Calculated properties

compound, symmetry, system, theory, remark, result
CuO8P2Sr2, C2/m, "As-for-P substitution, site fraction 1/4", PBEsol+DMFT, not the ground state, largest lasting moment of a d shell in the paramagnet 0.853 μB; largest instantaneous moment of a d shell 0.936 μB
CrGaO6V2, R3, "Pb-for-vanadium substitution (site 1 of 2), site fraction 1/8", r2SCAN, -, computed gap between filled and empty levels 0.086 eV
MgSn5, P-62m, -, MACE-MPA-0 (machine-learned potential), -, formation energy 0.0 eV per atom
AlMoN2Ta2, P2_1/m, "W-for-Ta substitution (site 1 of 2), site fraction 1/8", HISS, -, density of states within about 0.4 eV of the Fermi level 0.260 states/eV per atom
Ag3Au5Sn8, C2/m, -, PBEsol, -, density of states within about 0.4 eV of the Fermi level 0.345 states/eV per atom; energy of mixing from AuSn and AgSn in the P63/mmc structure -8.104 meV/atom
Cd4S4Se3Zn3, R3m, "P-for-S substitution (site 3 of 4), site fraction 1/12", r2SCAN, -, substitution energy 2.6 eV
Co3Ni2Pd, P3m1, "(11-20)-oriented surface, 3.8 Å thin film", HSE06, -, net magnetic moment 1.4 μB per atom
AgBr2Cs, -, "film, in (100) orientation,, thickness ≈ 10 Å", PBEsol+D3(BJ), -, electron affinity 2.9 eV
AuLaPd2, Pmma, -, PBEsol, -, elastic Debye temperature 211.9 K
Ga3Al3P4As2, Cm, "neutral Ga vacancy (site 3 of 3), 36-atom cell, from the pure elements", optB88-vdW, doubtful: it includes the strain energy of another functional's geometry, formation energy 3.6 eV
FePd4Pt4, C2/m, -, optB86b-vdW, -, density of states within about 0.4 eV of the Fermi level 1.224 states/eV per atom; spin polarisation near the Fermi level -5.56 %; largest spin moment on one atom 3.176 μB
Ag3Sc2, I4/mmm, "neutral Sc antisite on the Ag site (next to 6 Ag and 8 Sc), 25-atom simulation cell, Sc-rich chemical potentials", PET-OMAD-S (machine-learned potential), -, formation energy 0.5 eV
CaCoGe2Mn, I-4m2, "neutral Co-site vacancy, periodic cell with 25 atoms", r²SCAN+rVV10, -, largest spin moment on one atom 3.427 μB
InMnF3, Ama2, -, r2SCAN, not the ground state, net magnetic moment 1.0 μB per atom
Ir3Pt, R-3m, "(11-20)-oriented surface, 4.1 Å thin film", PBEsol, -, surface energy 3.1 J/m²
ordered CdS0.75Se0.25, Pmn2_1, "Ga-for-Cd substitution (site 1 of 3), site fraction 1/16", PET-MAD-S 1.6 (machine-learned potential), -, substitution energy 0.3 eV
In3Ir2, P-3m1, "(0001)-oriented surface, 5.5 Å thin film", HSE06, doubtful: it includes the strain energy of another functional's geometry, surface energy 1.1 J/m²
Cl7Nb3Te, P-3m1, "two-dimensional (2D) nanosheet, 1 monolayer", rVV10, -, cleavage energy 0.3 J/m²
Ti2NbZn, P4/mmm, "neutral Nb vacancy, 32-atom cell", r2SCAN, -, mean outward shift of the defect site's first shell of neighbours -0.040 Å; largest shift of a host atom 0.066 Å
PdPt2Zn3Zr3, P31m, "neutral N interstitial defect, periodic cell with 27 atoms", r2SCAN, -, largest shift of a host atom 0.380 Å
AsBr6CdTl, P312, "(11-20)-oriented surface, 6.9 Å thin film", PBEsol, -, electron affinity 3.9 eV
IN3Rb2, P4/mbm, "(100)-oriented surface, 15.5 Å thin film", HSE06, -, surface energy 0.1 J/m²
SnTe3, P4/mmm, "(110) surface, 9.4 Å film", r²SCAN+rVV10, -, computed band gap 0.0 eV
Rb2LiAlH6, P-3m1, "neutral F interstitial, 60-atom cell", r²SCAN+D3(BJ)-ATM, -, net spin moment of the cell 1 μB; largest spin moment on one atom 0.040 μB
CaLa2O6Zr, R-3, "(10-10)-oriented surface, 3.4 Å thin film", HISS+SOC, -, ionization potential 5.9 eV
Ta4FeCo, I422, "neutral H interstitial, 24-atom cell, from the pure elements", HSE06, doubtful: it includes the strain energy of another functional's geometry, formation energy -0.4 eV
K2NaI3, Immm, -, PET-OMat-S (machine-learned potential), -, volume 43 Å³ per atom
F6FeY, Fm-3m, -, HISS, -, largest spin moment on one atom 4.351 μB
Fe4Co4Si3Ge, Pm, -, PBEsol, -, volume 11 Å³ per atom
Ag10In3Sb2Sn, Pm, -, r²SCAN+D3(BJ)-ATM, -, density of states within about 0.4 eV of the Fermi level 0.300 states/eV per atom
CsBr2, I4/mmm, -, HISS+SOC, -, computed band gap 3.5 eV
Cu6NiPt, C2/m, "(010)-oriented surface, 7.3 Å thin film", HSE06, doubtful, density of states within about 0.2 eV of the Fermi level 0.280 states/eV per atom